At the PBEsol level, GeSi5N8 (I-4, No. 82) (at 12 GPa) shows an a of 6.406 Å, a cell length c of 6.452 Å, a mass density of 4.078 g/cc, a mean distance to the closest neighbouring atom of 1.727 Å, a shortest Ge–X distance (X in the first shell) of 1.809 Å and a largest Ge–ligand distance in the first coordination shell of 1.809 Å.